Simulation summary

Task: estimate the SCAN result for a neutral Ge vacancy in Heusler FeCo2Ge [Fm-3m] (32-atom cell).
Answer: M_tot per cell 44 μ_B and highest spin moment of any atom 3.035 μ_B

Q: What does PBE+D3(BJ) give for ZrTiSn3Se10 [Cm]?
A: The V/N is 24.4 Å³/atom.

Task: estimate the HSE06@PBE result for Zr2O2TeS [P21].
Answer: theoretical band gap 2.66 eV

Task: estimate the GGA-PBE result for the (010) surface of Na2CoRuO4 [C2/m] (7.6 Å film).
Answer: DOS within ~0.2 eV of EF 0.440 states/eV per atom, spin polarization near the Fermi level -58.29 % and highest spin moment of any atom 2.480 μ_B

Task: estimate the GGA-PBEsol result for the ordered Ti0.5Zr0.5(100) surface [Pmmn] (10.7-Å-thick slab).
Answer: electron work function 3.24 eV

Task: estimate the PET-OMAD-S (machine-learned potential) result for In3Ga2P3As2 [Imm2].
Answer: formation energy per atom -0.24 eV per atom

Task: estimate the r²SCAN result for a Nb_{Ti} center in titanium monoaluminide [C2/m] (1 of 18 replaced).
Answer: substitution energy E_sub 0.34 eV

Task: estimate the r2SCAN+rVV10 result for a Mo_{i}^{0} center in Mo3ReS6Se2 [Cm] (24 atoms/cell) (remark: doubtful: the cells may differ in a second way, such as a distortion that only some of them made, so their differences needn't come from the stated change).
Answer: DOS within ~0.4 eV of EF 0.332 states/eV per atom